DFT results

Formula & Space group & System & measured & Method & Remark & Result \\
\hline
Sc2MnCuIn4 & Amm2 & - & - & v2-sregTM & - & magnetic moment 0.3 μB per atom \\
ordered In0.75Ga0.25As & I4/mmm & (001) in-plane biaxial strain of +0.8% & - & GGA-PBEsol & - & density of states within about 0.2 eV of the Fermi level 0.552 states/eV per atom; energy relative to the unstrained cell 1.462 meV/atom; mean in-plane stress, positive in tension 1.351 GPa \\
Mo4CrMn3 & P4/mmm & under biaxial strain of +3% in the (001) plane, other dimensions fixed & - & r²SCAN & doubtful & magnetic moment 0.6 μB per atom \\
NbCo4Ti5 & P4/mmm & at 6 GPa & - & OFR2 & - & density of states within about 0.2 eV of the Fermi level 0.749 states/eV per atom; spin polarisation near the Fermi level 36.23 %; largest spin moment on one atom 1.066 μB \\
MgGeO3 ilmenite & - & ε_[1-100] = -0.5%, uniaxial & unstrained MgGeO3 (phase not stated): refractive index 1.755 (at 589 nm, middle principal value) & HSE06+BSE & - & refractive index at 589 nm with excitons 1.897 \\
ordered Mg0.5Zn1.5La & P4/mmm & - & - & SevenNet-0 (machine-learned potential) & - & elastic constant C44 14.64 GPa; Poisson's ratio (Hill average) 0.355; longitudinal speed of sound in a polycrystal 3.139 km/s; transverse speed of sound in a polycrystal 1.486 km/s; elastic Debye temperature 173.5 K \\
NbW3Se5Te3 & P3m1 & - & - & GGA-PBEsol & doubtful: it includes the strain energy of another functional's geometry & formation energy -0.4 eV per atom \\
Hf5Se4 & I4/m & lattice fixed to that of Hf5Te4 & - & vdW-DF2 & - & density of states within about 0.2 eV of the Fermi level 0.637 states/eV per atom \\
IrCo3 & P-6m2 & - & - & LDA & not the ground state; doubtful: the average over energy may be far from the value at the Fermi level itself, and can even change the other way & density of states within about 0.2 eV of the Fermi level 1.297 states/eV per atom \\
B11 TiAu & - & (001) in-plane biaxial strain of -1% & - & r²SCAN & - & strain normal to the (001) plane 1.326 % \\
CB4Cl6O & R3m & - & - & HSE06+D3 & - & theoretical band gap 5.4 eV \\
LaCoSnN & P4/nmm & - & - & r²SCAN & - & magnetic moment 0.3 μB per atom \\